Computed values

crystal  case  functional  remark  result
amorphous InGaZnO4 (cooled at 3 K/ps)  O atom (of a hydroxyl; neighbours Zn at 2.00 Å (which has 5 O), Zn at 2.05 Å (4 O), In at 2.21 Å (5 O); H at 1.001 Å; 1.0 Å from the defect) at interstitial H (charge +1; as a hydroxyl; nearest metals Zn at 2.4 Å, Zn at 2.4 Å, In at 2.5 Å, Ga at 2.6 Å and Ga at 2.9 Å), 1 eV broadening, energy scale calibrated to ZnO's measured peak  r2SCAN with a full core hole  such values missed their lab check; a learned potential made the glass; includes a lasting rearrangement of the glass  onset of the O K-edge absorption (where the cross-section reaches 0.25 Mb) 533.95 eV; centroid of the O K-edge absorption (over 528 to 548 eV) 539.45 eV; peak energy of the O K-edge absorption (1st of 3 peaks) 538.0 eV; peak energy of the O K-edge absorption (2nd of 3 peaks) 543.4 eV; peak energy of the O K-edge absorption (3rd of 3 peaks) 546.7 eV
amorphous In-Ga-Zn-O (In:Ga:Zn = 2:1:3)  O atom (neighbours Zn at 1.90 Å (which has 2 O), Zn at 1.96 Å (4 O), Zn at 2.03 Å (5 O), Zn at 2.08 Å (4 O); 2.83 Å from the defect) at an O vacancy (charge 0; the missing O was bonded to 1 In and 2 Zn; nearest metals Zn at 1.2 Å, In at 1.8 Å, Zn at 2.5 Å, Zn at 3.3 Å and Zn at 3.3 Å), 1 eV broadening, energy scale calibrated to ZnO's measured peak  LAK with a full core hole on r2SCAN geometries  such values missed their lab check; a learned potential made the glass  onset of the O K-edge absorption (where the cross-section reaches 0.25 Mb) 531.94 eV; centroid of the O K-edge absorption (over 528 to 548 eV) 538.30 eV; peak energy of the O K-edge absorption (1st of 2 peaks) 534.6 eV; peak energy of the O K-edge absorption (2nd of 2 peaks) 536.6 eV
gallium zinc oxide (amorphous, 1 Ga per 1 Zn)  O atom (neighbours Ga at 1.77 Å (which has 4 O), Ga at 1.78 Å (4 O)), defect-free, quenched sample 8, 1 eV broadening, energy scale calibrated to ZnO's measured peak  r2SCAN with a full core hole  such values missed their lab check; a learned potential made the glass  onset of the O K-edge absorption (where the cross-section reaches 0.25 Mb) 531.81 eV; centroid of the O K-edge absorption (over 528 to 548 eV) 538.63 eV; peak energy of the O K-edge absorption (1st of 3 peaks) 534.7 eV; peak energy of the O K-edge absorption (2nd of 3 peaks) 542.7 eV; peak energy of the O K-edge absorption (3rd of 3 peaks) 545.5 eV
amorphous In-Ga-Zn oxide (In:Ga:Zn = 1:4:1)  O atom (neighbours Ga at 1.79 Å (which has 4 O), Ga at 1.88 Å (5 O), Ga at 2.21 Å (5 O); 3.57 Å from the defect) at an O vacancy (charge +2; the missing O was bonded to 1 In, 2 Ga and 1 Zn; nearest metals In at 2.4 Å, Ga at 2.5 Å, Zn at 2.7 Å, Ga at 2.8 Å and Zn at 3.2 Å), 1 eV broadening, energy scale calibrated to ZnO's measured peak  r2SCAN with half a core hole  such values missed their lab check; a learned potential made the glass; includes a lasting rearrangement of the glass  onset of the O K-edge absorption (where the cross-section reaches 0.25 Mb) 532.21 eV; centroid of the O K-edge absorption (over 528 to 548 eV) 539.01 eV; peak energy of the O K-edge absorption (1st of 4 peaks) 534.3 eV; peak energy of the O K-edge absorption (2nd of 4 peaks) 538.5 eV; peak energy of the O K-edge absorption (3rd of 4 peaks) 542.0 eV; peak energy of the O K-edge absorption (4th of 4 peaks) 547.1 eV